| formula | system | method | remark | result |
|---|---|---|---|---|
| bare a-InGaZnO₄ | one impact of a neutral 25 eV Ar atom, normally incident, aimed 1.57 Å from Ga at depth 1.9 Å and 1.76 Å from O at depth 2.2 Å, substrate temperature 0 K, depths relative to the highest substrate atom, negative above it | r²SCAN molecular dynamics | one trajectory, not a mean; a learned potential made the glass | increase in potential energy at t = 31.7 fs 5.13 eV; increase in potential energy at t = 38.5 fs 4.11 eV; increase in potential energy at t = 60.5 fs 9.21 eV; increase in potential energy at t = 100.4 fs 12.04 eV; increase in potential energy at t = 155.4 fs 14.21 eV; increase in potential energy at t = 255.9 fs 12.03 eV |
| chlorine-terminated silicon (100) in the 2×1 reconstruction (one Cl at each end of every dimer) | one impact of a neutral 75 eV Ar atom, normal incidence, aimed at a point 0.1 Å from the middle of the widest gap between the top atoms, trajectory passing 1.90 Å from a Si atom 1.2 Å below the top and 0.15 Å from a Si atom 2.5 Å below the top, slab at 0 K, depth measured down from the host's highest atom, negative above it | r²SCAN molecular dynamics | one trajectory, not a mean | increase in potential energy at t = 523.4 fs 13.12 eV |
| HfO₂(1̄11) (monoclinic, fluorinated, 18.3 F/nm²) | one impact of a neutral 75 eV Ar atom, θin = 0°, aimed 0.1 Å from the topmost atom, here F, along a line 0.08 Å from F 1.8 Å above the top and 0.69 Å from Hf in the top level, surface at 0 K, depth below the host's top atom, negative if above | r²SCAN molecular dynamics | one trajectory, not a mean | increase in potential energy at t = 56.8 fs 21.20 eV; increase in potential energy at t = 98.3 fs 30.56 eV; increase in potential energy at t = 139.5 fs 29.02 eV; increase in potential energy at t = 181.9 fs 25.89 eV; increase in potential energy at t = 224.3 fs 25.67 eV; increase in potential energy at t = 474.4 fs 18.26 eV |